Simulation summary

gas-phase reaction SnMe3Br → SnMe2Br + Me
functional: a collision-limit estimate on ωB97M-V//PBE0-D3(BJ)
remark: not checked against measurements
maximum possible log10 k∞ at 200 °C, k∞ in s⁻¹: -13.2
maximum possible log10 k∞ at 300 °C, k∞ in s⁻¹: -7.6
maximum possible log10 k∞ at 400 °C, k∞ in s⁻¹: -3.7

gas-phase reaction Rh(C5Me5)(chd) → Rh(C5Me5) + chd, chd: 1,3-cyclohexadiene
functional: a collision-limit estimate on ωB97M(2)//PBE0-D3(BJ)
remark: not checked against measurements
maximum possible log10 k∞ at 200 °C, k∞ in s⁻¹: -22.5
maximum possible log10 k∞ at 300 °C, k∞ in s⁻¹: -15.0
maximum possible log10 k∞ at 400 °C, k∞ in s⁻¹: -9.7

the gas-phase reaction Si(NMe2)3(OSiH3) → Si(NMe2)3 + OSiH3
functional: a collision-limit estimate on PBE0-D3(BJ)
remark: not checked against measurements
maximum possible log10 k∞ at 200 °C, k∞ in s⁻¹: -41.8
maximum possible log10 k∞ at 300 °C, k∞ in s⁻¹: -31.1
maximum possible log10 k∞ at 400 °C, k∞ in s⁻¹: -23.5

the gas-phase reaction AlMe2(NiPr2) → AlMe2 + NiPr2
functional: a collision-limit estimate on PBE0-D3(BJ)
remark: not checked against measurements
maximum possible log10 k∞ at 200 °C, k∞ in s⁻¹: -20.4
maximum possible log10 k∞ at 300 °C, k∞ in s⁻¹: -13.4
maximum possible log10 k∞ at 400 °C, k∞ in s⁻¹: -8.5

gas-phase reaction BMe2(acac) → BMe(acac) + Me, acac: acetylacetonato
functional: a collision-limit estimate on PBE0-D3(BJ)
remark: not checked against measurements
maximum possible log10 k∞ at 200 °C, k∞ in s⁻¹: -5.1
maximum possible log10 k∞ at 300 °C, k∞ in s⁻¹: -1.0
maximum possible log10 k∞ at 400 °C, k∞ in s⁻¹: 1.9

gas-phase reaction GeEtCl3 → GeEtCl2 + Cl
functional: a collision-limit estimate on ωB97M-V//PBE0-D3(BJ)
remark: not checked against measurements
maximum possible log10 k∞ at 200 °C, k∞ in s⁻¹: -25.9
maximum possible log10 k∞ at 300 °C, k∞ in s⁻¹: -18.4
maximum possible log10 k∞ at 400 °C, k∞ in s⁻¹: -13.1

gas-phase reaction GeH2F2 → GeH2F + F
functional: a collision-limit estimate on CCSD(T)//PBE0-D3(BJ)
remark: not checked against measurements
maximum possible log10 k∞ at 200 °C, k∞ in s⁻¹: -42.3
maximum possible log10 k∞ at 300 °C, k∞ in s⁻¹: -31.8
maximum possible log10 k∞ at 400 °C, k∞ in s⁻¹: -24.5

gas-phase reaction GaMe2I → GaMeI + Me
functional: a collision-limit estimate on ωB97M-V//PBE0-D3(BJ)
remark: not checked against measurements
maximum possible log10 k∞ at 200 °C, k∞ in s⁻¹: -15.5
maximum possible log10 k∞ at 300 °C, k∞ in s⁻¹: -9.6
maximum possible log10 k∞ at 400 °C, k∞ in s⁻¹: -5.4

gas-phase reaction WOF4(OMe2) → WOF4 + Me2O
functional: a collision-limit estimate on ωB97M-V//PBE0-D3(BJ)
remark: not checked against measurements
maximum possible log10 k∞ at 200 °C, k∞ in s⁻¹: 8.0
maximum possible log10 k∞ at 300 °C, k∞ in s⁻¹: 9.7
maximum possible log10 k∞ at 400 °C, k∞ in s⁻¹: 10.9

the gas-phase reaction Co(CO)2(NO)(NH3) → Co(CO)(NO)(NH3) + CO
functional: a collision-limit estimate on ωB97M(2)//PBE0-D3(BJ)
remark: not checked against measurements; the functionals disagree widely
maximum possible log10 k∞ at 200 °C, k∞ in s⁻¹: -2.0
maximum possible log10 k∞ at 300 °C, k∞ in s⁻¹: 1.5
maximum possible log10 k∞ at 400 °C, k∞ in s⁻¹: 3.9

the gas-phase reaction BCl2(OH) → BCl2 + OH
functional: a collision-limit estimate on PBE0-D3(BJ)
remark: not checked against measurements
maximum possible log10 k∞ at 200 °C, k∞ in s⁻¹: -47.8
maximum possible log10 k∞ at 300 °C, k∞ in s⁻¹: -36.3
maximum possible log10 k∞ at 400 °C, k∞ in s⁻¹: -28.2

the gas-phase reaction HfCl3(OEt) → HfCl3 + OEt
functional: a collision-limit estimate on ωB97M-V//PBE0-D3(BJ)
remark: not checked against measurements
maximum possible log10 k∞ at 200 °C, k∞ in s⁻¹: -37.0
maximum possible log10 k∞ at 300 °C, k∞ in s⁻¹: -27.2
maximum possible log10 k∞ at 400 °C, k∞ in s⁻¹: -20.3

gas-phase reaction Zr(NHMe)4 → Zr(NHMe)3 + NHMe
functional: a collision-limit estimate on ωB97M-V//PBE0-D3(BJ)
remark: not checked against measurements
maximum possible log10 k∞ at 200 °C, k∞ in s⁻¹: -23.3
maximum possible log10 k∞ at 300 °C, k∞ in s⁻¹: -15.9
maximum possible log10 k∞ at 400 °C, k∞ in s⁻¹: -10.8

gas-phase reaction MoCl4(OH) → MoCl4 + OH
functional: a collision-limit estimate on ωB97M-V//PBE0-D3(BJ)
remark: not checked against measurements
maximum possible log10 k∞ at 200 °C, k∞ in s⁻¹: -8.4
maximum possible log10 k∞ at 300 °C, k∞ in s⁻¹: -3.9
maximum possible log10 k∞ at 400 °C, k∞ in s⁻¹: -0.9

gas-phase reaction Ru(CO)4(OH2) → Ru(CO)3(OH2) + CO
functional: a collision-limit estimate on ωB97M-V//PBE0-D3(BJ)
remark: not checked against measurements
maximum possible log10 k∞ at 200 °C, k∞ in s⁻¹: 6.9
maximum possible log10 k∞ at 300 °C, k∞ in s⁻¹: 8.8
maximum possible log10 k∞ at 400 °C, k∞ in s⁻¹: 10.1

gas-phase reaction TiH(NMe2)3 → TiH(NMe2)2 + NMe2
functional: a collision-limit estimate on ωB97M-V//PBE0-D3(BJ)
remark: not checked against measurements; unsure, as CCSD(T) disagrees
maximum possible log10 k∞ at 200 °C, k∞ in s⁻¹: -16.0
maximum possible log10 k∞ at 300 °C, k∞ in s⁻¹: -9.7
maximum possible log10 k∞ at 400 °C, k∞ in s⁻¹: -5.3

gas-phase reaction PH2(OtBu) → PH2 + OtBu
functional: a collision-limit estimate on CCSD(T)//PBE0-D3(BJ)
remark: not checked against measurements
maximum possible log10 k∞ at 200 °C, k∞ in s⁻¹: -17.5
maximum possible log10 k∞ at 300 °C, k∞ in s⁻¹: -11.1
maximum possible log10 k∞ at 400 °C, k∞ in s⁻¹: -6.7

gas-phase reaction SiH3(OCH2CF3) → SiH3 + OCH2CF3
functional: a collision-limit estimate on PBE0-D3(BJ)
remark: not checked against measurements
maximum possible log10 k∞ at 200 °C, k∞ in s⁻¹: -29.3
maximum possible log10 k∞ at 300 °C, k∞ in s⁻¹: -20.9
maximum possible log10 k∞ at 400 °C, k∞ in s⁻¹: -15.0

gas-phase reaction GeH2(PH3) → GeH2 + PH3
functional: a collision-limit estimate on CCSD(T)//PBE0-D3(BJ)
remark: not checked against measurements
maximum possible log10 k∞ at 200 °C, k∞ in s⁻¹: 7.9
maximum possible log10 k∞ at 300 °C, k∞ in s⁻¹: 9.4
maximum possible log10 k∞ at 400 °C, k∞ in s⁻¹: 10.4

gas-phase reaction Si(tBu)Cl3 → SiCl3 + tBu
functional: a collision-limit estimate on PBE0-D3(BJ)
remark: not checked against measurements
maximum possible log10 k∞ at 200 °C, k∞ in s⁻¹: -16.2
maximum possible log10 k∞ at 300 °C, k∞ in s⁻¹: -9.8
maximum possible log10 k∞ at 400 °C, k∞ in s⁻¹: -5.3

gas-phase reaction AlMe2Cl(NMe3) → AlMe2Cl + NMe3
functional: a collision-limit estimate on r²SCAN-D4//PBE0-D3(BJ)
remark: not checked against measurements
maximum possible log10 k∞ at 200 °C, k∞ in s⁻¹: 4.4
maximum possible log10 k∞ at 300 °C, k∞ in s⁻¹: 6.9
maximum possible log10 k∞ at 400 °C, k∞ in s⁻¹: 8.6

gas-phase reaction TaO(NEt2)3 → TaO(NEt2)2 + NEt2
functional: a collision-limit estimate on ωB97M-V//PBE0-D3(BJ)
remark: not checked against measurements
maximum possible log10 k∞ at 200 °C, k∞ in s⁻¹: -21.1
maximum possible log10 k∞ at 300 °C, k∞ in s⁻¹: -13.7
maximum possible log10 k∞ at 400 °C, k∞ in s⁻¹: -8.5

gas-phase reaction [InMeCl2]2 → 2 InMeCl2
functional: a collision-limit estimate on ωB97M-V//PBE0-D3(BJ)
remark: not checked against measurements
maximum possible log10 k∞ at 200 °C, k∞ in s⁻¹: 3.7
maximum possible log10 k∞ at 300 °C, k∞ in s⁻¹: 6.3
maximum possible log10 k∞ at 400 °C, k∞ in s⁻¹: 8.1

the gas-phase reaction ZnH(OMe) → Zn(OMe) + H
functional: a collision-limit estimate on r²SCAN-D4//PBE0-D3(BJ)
remark: not checked against measurements
maximum possible log10 k∞ at 200 °C, k∞ in s⁻¹: -19.9
maximum possible log10 k∞ at 300 °C, k∞ in s⁻¹: -13.5
maximum possible log10 k∞ at 400 °C, k∞ in s⁻¹: -9.0